DFT results

Crystal & System & Method & Remark & Result \\
\hline
amorphous SiO$_2$ on an amorphous InGaZnO$_4$ substrate & Zn atom (bonded to 4 O at 1.97 to 2.05 Å; 6.0 Å into the amorphous InGaZnO4 from the interface) in a stack & HSE06 ΔSCF & atoms' shifts narrowly missed their lab check; one small model of the interface & core-level Zn 2p binding-energy shift (relative to the mean line inside the amorphous InGaZnO4) -0.19 eV \\
amorphous oxide with a metal composition of In:Ga:Zn = 3:1:2 & Zn atom (neighbours O at 1.85, 1.89 and 1.96 Å; nearest metal Zn at 2.98 Å; 2.19 Å from the defect) at an O vacancy (charge +2; the missing O was bonded to 1 In and 2 Zn; nearest metals Zn at 2.2 Å, In at 2.6 Å, Zn at 2.9 Å, Zn at 3.2 Å and In at 3.2 Å) & LAK ΔSCF on r2SCAN geometries & not checked against measurements; a learned potential made the glass; without the cell's charged background, about 0.2 eV higher per unit of positive charge & core-level Zn 2p binding-energy shift (relative to its element's mean in the defect-free film) 0.77 eV \\